When a rutile TiO2/SnO2 (100) superlattice (5 and 1 cation planes in turn, stress-free, space group P2/m, the ideal rutile cell's axes, single domain at 0 K and fixed strain) is calculated with r2SCAN+rVV10 with PBEsol's Born charges and ε∞ (remark: this method missed its lab check; the rutile cell can't hold a distortion that may lower it; functionals disagree on whether it's polar; undoped rutile TiO2 comes out much too soft), the mean static relative permittivity is 790, the ε_⊥(ω = 0) normal to the layers is 58.9, the ε_s along a is 58.9, the static κ along the b axis is 119 and the ε_c(0) is 2200. We ran HSE06 hybrid DFT on Cu_Ti in anatase (O2Ti) (charge -1, spin 1, about D2d symmetry, nucleus: Ti with 6 O at 1.87 to 1.98 Å, 3.74 Å from the atom with the most spin, mean of 4 alike) (remark: hardly checked against measurements for such a metal) and found that its ⁴⁷Ti isotropic hyperfine coupling constant is -1.81 MHz and its titanium-47 axial hyperfine parameter b, defined by A∥ = a + 2b is -0.46 MHz. We ran r2SCAN meta-GGA on an In atom (with a share of the trapped electrons; neighbours O at 2.08, 2.13 and 2.29 Å; nearest metal In at 3.08 Å; 1.74 Å from the defect) at an O vacancy (charge 0; the missing O was bonded to 2 In and 1 Ga; nearest metals In at 1.7 Å, In at 2.1 Å, Ga at 2.4 Å, Ga at 3.1 Å and Ga at 3.4 Å) in amorphous InGaZnO4 cooled from the melt at 270 K/ps (remark: not checked against measurements; a learned potential made the glass; the structure isn't a minimum in HSE06; with the core hole its sign may differ) and found that its initial-state ΔBE(In 1s) vs. the In mean in the defect-free film is -0.03 eV and its initial-state In 1s core-level shift (CLS) from the same atom's binding energy in the pristine structure is -0.08 eV. We ran r2SCAN + transition-state theory with r2SCAN vibrations on the Cu adatom on fcc Cu(331) (ideal cut) (remark: this method missed its lab check) and found that its log10 D of the defect itself, not weighted by its concentration, in cm²/s at 300 °C along [-110] is -5.7, its log10 surface mass diffusivity δD [cm³/s], [-110] direction, 100 °C is -19.7, its log10 surface mass diffusivity δD [cm³/s], [-110] direction, 300 °C is -16.4 and its log10 surface mass diffusivity δD [cm³/s], [-110] direction, 400 °C is -15.5. When an isolated C⁰–Ti⁰ atom pair (lowest electronic state found, head-on collision, by centre-of-mass energy) is calculated with scalar-relativistic LDA (remark: not checked against measurements), the minimum interatomic separation R_min in a collision at 1 eV is 1.166 Å, the minimum interatomic separation R_min in a collision at 3 eV is 1.128 Å, the minimum interatomic separation R_min in a collision at 10 eV is 1.034 Å, the minimum interatomic separation R_min in a collision at 30 eV is 0.895 Å, the minimum interatomic separation R_min in a collision at 100 eV is 0.705 Å and the minimum interatomic separation R_min in a collision at 300 eV is 0.520 Å. When Ru (P63/mmc) (in shear on (10-10) along [-12-10], other stresses relaxed) is calculated with r2SCAN meta-GGA (remark: this method missed its lab check; in r2SCAN an instability sets in before the peak), the theoretical shear strength at the first true-stress peak is 23.8 GPa and the theoretical shear strength normalised by the shear modulus is 0.118. We ran r2SCAN+rVV10 on Ba-substituted perovskite SrTiO3 (1 Ba on Sr sites per 4 formula units) ((001) film at +1% biaxial strain, space group Pmm2) (remark: not checked against measurements; for one orientation of the dopants) and found that its average Ba–ligand bond length is 2.807 Å, its shortest Ba–ligand distance is 2.742 Å, its effective coordination number of Ba is 11.9, its maximum barium offset with respect to its site in the ideal structure is 0.08 Å, its average Sr–ligand bond length is 2.769 Å and its shortest Sr–ligand distance is 2.675 Å. We ran r2SCAN+rVV10//rev-vdW-DF2 on dissociation of adsorbed CH3F into CH3* and F* on Si-terminated NbSi2(10-12) (remark: the same calculation in rev-vdW-DF2 missed its lab check; a structure isn't fully relaxed) and found that its E_a from the adsorbed reactant is 0.78 eV and its transition-state energy referenced to the vapour-phase reactant is 0.49 eV.